DFT results

| formula | symmetry | system | functional | remark | result |
|---|---|---|---|---|---|
| Ba₂CaWO₆ (barium calcium tungsten oxide) | C2/m | - | r2SCAN | - | mean longitudinal optical phonon energy 60 meV |
| BeGeSb₂ | I4̄2d | at a temperature of 600 K | r²SCAN+rVV10 | - | κL along a in a single 100 nm grain 6.6 W/m·K; single-grain lattice thermal conductivity κl (b axis, 100 nm grain) 6.6 W/m·K; intragrain lattice thermal conductivity along c for a grain size of 100 nm 5.8 W/m·K |
| SrRhGe₃ | I4mm | at a temperature of 600 K | r2SCAN | - | force from third-order IFCs as % of that from second-order IFCs at classical thermal displacements 28; percent of heat-carrying phonon scattering due to four-phonon processes 14; percent of lattice heat conduction due to interband phonon tunneling 10 |
| Pd₃P₂Se₆S₂ | P3̄m1 | - | r²SCAN+SOC | The undoped crystal's own electrons and holes change the coefficient by 10 μV/K or more up to 10¹⁸ per cm³ at 900 K, and the second set's often at heavier doping and lower temperature too. Those values hang on the gap, and on giving electrons and holes the same relaxation time. r2SCAN usually makes a gap too narrow. HSE06 gives these bands a gap of 2.07 eV | intrinsic carrier concentration at 900 K 5.8e+16 cm⁻³ |